Simulation summary

Crystal & Case & Functional & Remark & Result & experiment \\
\hline
Au2Bi contact to 3C-SiC(110) & - & r2SCAN with HSE06 band edges & this method failed its lab check & electron injection barrier 0.44 eV; hole injection barrier 1.78 eV & - \\
Y5Si3 on Si(111), with segregated Pt & - & DFT (r2SCAN) & - & interface energy per unit area -0.36 J m-2 & - \\
Fm-3m HfC(100) on P42/m PdS(001) & - & r2SCAN+rVV10 & - & shortest nearest-neighbour distance across the interface 2.11 angstrom; interface dipole potential step ΔV -1.00 eV & - \\
Ga2AsSb covered by a-TaO2.14N0.24 & - & DFT (r2SCAN) & a learned potential made the glass; this method failed its lab check & gate dielectric density 7.272 g/cm^3; gate dielectric optical permittivity ε_opt 4.329 & - \\
Te in place of Si at the interface of C54-TiSi2(111) on Si(001) & 1.12×10¹⁴ per cm² & hybrid DFT (HSE06) & an idealized interface; the same calculation in r2SCAN failed its lab check & barrier height for electrons (ΦB,n) 0.37 eV; valence-band Schottky barrier 0.78 eV & - \\
Fm-3m Al(111) on Pbcm TlF(100) & - & r2SCAN+rVV10 & this method failed a lab check: work of separation & work of separation 0.37 J m-2 & - \\
amorphous Hf0.7Si0.3O2 on monolayer MoTe2 & - & DFT (r2SCAN) & a learned potential made the glass; this method failed its lab check & gate dielectric density 6.655 g/cm^3; gate dielectric optical permittivity ε_opt 3.374 & - \\
WN contact to CdTe(001) & - & r2SCAN with HSE06 band edges & this method failed its lab check & electron injection barrier 0.27 eV; hole injection barrier 0.97 eV & - \\
I4/mmm In(101)/R-3m PtCoO2(0001) interface & - & r2SCAN+rVV10 & - & work of separation 4.33 J m-2; shortest nearest-neighbour distance across the interface 2.54 angstrom; contact potential across the interface -1.29 eV & - \\
In(101)/BN(110) (zinc blende type) & - & r2SCAN+rVV10 & this method failed its lab check & work of separation 0.49 J m-2; adhesion work (no more than twice the surface energy of the metal) 0.49 J m-2; contact angle θ 93 deg & In on BN (cubic): work of adhesion = 0.3 J/m² (1273 K, liquid metal, wetting angle) \\
RhSi contact to GaAs(001) & - & r2SCAN with HSE06 band edges & this method failed a lab check: a barrier's change between two contacts on one III–V crystal; this method failed a lab check: a barrier's change between two nitrides or other such compounds on Si or Ge & electron injection barrier 0.67 eV; hole injection barrier 0.56 eV & - \\
Cmcm NbB(010) on Fddd RuGa2(111) & - & r2SCAN+rVV10 & this method failed a lab check: work of separation & work of separation 3.83 J m-2 & - \\
I4/mmm Dy2O2Te(103) deposited on Pnma LaLuO3(100) & - & r2SCAN+rVV10 with HSE06 band edges & 4f levels left out & ΔEv (film relative to the substrate) 2.67 eV; ΔEc (film relative to the substrate) -2.22 eV & - \\
CoGa contact to GaN(000-1) & - & r2SCAN with HSE06 band edges & this method failed its lab check & electron injection barrier 0.86 eV; hole injection barrier 2.29 eV & - \\
bilayer with GeS on top of BiOI & - & r2SCAN+rVV10 with HSE06 band edges & - & ΔEc (top layer relative to the bottom layer) 1.674 eV & - \\
Pnma HfSi(110)/Fm-3m MnSe(100) interface & - & r2SCAN+rVV10 & this method failed a lab check: work of separation & work of separation 1.07 J m-2 & - \\